According to r2SCAN, ScWN3 (R3c) (on the lattice of YWN3) has an elastic constant C11 of 301.2 GPa, an elastic constant C12 of 120.2 GPa, an elastic constant C13 of 68.82 GPa, an elastic constant C33 of 191.8 GPa and an elastic constant C44 of -36.94 GPa. According to rVV10, OsS2Br12 (C2/m) (at 1.5 GPa) has a volume of 28.8 A^3/atom. At the MVS level, Mo3Ge (Pm-3m) shows a N(E) within ~0.2 eV of EF of 0.826 states/eV per atom and an average electron speed at the Fermi level of 4.314 10⁵ m/s. At the LDA level, LaTa2Sn2 (I4/mmm) (remark: doubtful: it includes the strain energy of another functional's geometry) shows a heat of formation of -0.25 eV atom⁻¹. According to PBEsol, Au12Zn3Cu (Im-3m) (-2.4% biaxial strain in the (001) plane) has a ΔE vs. the undeformed cell of 4.898 meV/atom and an average in-plane stress (σxx + σyy)/2 (tensile > 0) of -2.483 GPa. According to r2SCAN-L, B2 NiTi (Pm-3m) (at 4 GPa) has a power reflection coefficient at 589 nm of 36.53 %, an index of refraction at 589 nm of 3.426, a 589 nm extinction coefficient of 1.415, an index of refraction at 193 nm of 1.062 and a 193 nm extinction coefficient of 1.790. According to HSE06, ZrPt6Al (P4/mmm) has a N(E) within ~0.2 eV of EF of 0.350 states/eV per atom, a G_VRH of 91.33 GPa, a VRH Young's modulus of 243.5 GPa, an elastic constant C11 of 320.9 GPa, an elastic constant C12 of 195.1 GPa and an elastic constant C13 of 208.1 GPa. According to MVS, Co4Si (I4/m) (spins alternating (001) planes) has a theoretical band gap of 0.00 eV. At the r2SCAN level, Mg3TeSe2 (Immm) shows a strong-absorption edge at α = 10 × 10⁴ cm⁻¹ of 3.699 eV, a power reflection coefficient at 589 nm of 21.71 %, an index of refraction at 589 nm of 2.745, a 589 nm extinction coefficient of 0.009, an index of refraction at 193 nm of 2.447 and a 193 nm extinction coefficient of 2.119. According to PBEsol, CoCu2Ni2 (I4mm) has a volume of 10.7 A^3/atom. At the BEEF-vdW level, Ba4PtAg (C2/m) shows a volume of 50.3 A^3/atom. According to r2SCAN, RbSO4F (P-1) (remark: doubtful) has an electron effective mass m* of 6.81 mₑ.